DFT results

| crystal | space group | case | method | remark | surface energy γ [J/m²] |
|---|---|---|---|---|---|
| W2Pt3Pd | Pmm2 | (110) surface, 9.0 Å film | EAM (force field) | - | 1.97 |
| SnCuAg (1 0 0) surface | I4/mmm, tetragonal | 4.1 Å film | r²SCAN | doubtful: it includes the strain energy of another functional's geometry | 0.80 |
| Ti2HfSi2 (1 0 0) surface | P4/mbm, tetragonal | 10.3 Å film | HSE12s | doubtful: it includes the strain energy of another functional's geometry | 2.59 |
| AlCu2 (10-10) surface | P-3m1, trigonal | 3.6 Å film | HSE06 | doubtful: it includes the strain energy of another functional's geometry | 1.55 |